Formula  Case  Method  Remark  Result
interstitial O near the interface of amorphous Al2O3 on amorphous InGa3Zn2O8  0.2 Å into the amorphous InGa3Zn2O8 from interface 1, bonded to 1 O at charge +2, bonded to 2 Ga + 2 Zn at charge -2  HISS  one site in one model; the defect moves or rebonds away from this site; its depth differs with its charge; the same calculation in HSE06 missed its lab check  effective correlation energy U (charge -1) -0.65 eV
regular Si atom (as a self-trapping site) near the interface of monoclinic HfO2(001) on amorphous SiO2  layer: amorphous SiO2, distance from interface 1: 0.6 Å, bonded atoms: 4 O  HISS  one site in one model; the carrier is trapped on other atoms nearby; involves a charge at which the stack's own anions bond to each other; the same calculation in HSE06 missed its lab check  effective correlation energy U (charge +1) -0.51 eV
Al vacancy near the interface of SiO2 on polar Al0.25Ga0.75N surfaces  interface 1 (SiO2 against metal-polar (0001) Al0.25Ga0.75N), 5.8 Å into Al0.25Ga0.75N, bonded to 4 N  r²SCAN  one site in one model; a broken-symmetry spin state; the same calculation in HSE06 missed its lab check  effective correlation energy U (charge 0) 0.83 eV
F_i point defect near the interface of a-HfO2 on a-InGaZn4O7  depth of 4.6 Å in amorphous HfO2 from interface 1, 2 Hf neighbor(s) in charge state +1, 3 Hf neighbor(s) in charge state -1  TASK  one site in one model; includes a wider rearrangement of the stack; involves a charge at which the stack's own anions bond to each other; its depth differs with its charge; the same calculation in HSE06 missed its lab check  effective correlation energy U (charge 0) 0.02 eV
carbon interstitial (C_i) in the vicinity of the Al2O3–4H-SiC(0001) interface  depth 3.1 Å in the amorphous Al2O3 from interface 1 with the Si-face (0001) 4H-SiC, bonds to 1 Al and 2 O when charged +2, to 4 Al when charged -4  HSE  one site in one model; includes a wider rearrangement of the stack; its depth differs with its charge; this method missed its lab check  effective correlation energy U (charge -1) 0.17 eV
O_i point defect near the interface of a-HfO2 on a-Al2O3  in amorphous Al2O3, 1.7 Å away from interface 1, relaxed coordination 2 × Al + 1 × Hf in charge state +2 and 3 × Al in charge state -2  HSE  one site in one model; includes a wider rearrangement of the stack; its depth differs with its charge; this method missed its lab check  effective correlation energy U (charge -1) -0.86 eV
interstitial H near the interface of non-crystalline SiO2 on β-Ga2O3(-201)  5.2 Å into the β-Ga2O3 from interface 1, bonded to 1 O at charge +1, bonded to 1 Ga at charge -1  HSE  one site in one model; the H stays a proton, with its electrons on the stack's own atoms; its depth differs with its charge; this method missed its lab check  effective correlation energy U (charge 0) -1.82 eV
an interstitial O2 molecule in amorphous In-Ga-Zn oxide (In:Ga:Zn = 2:1:3)  mean over sites beside voids  r²SCAN  a learned potential made the glass; not checked against measurements, and a related check on crystals missed  effective correlation energy U -0.01 eV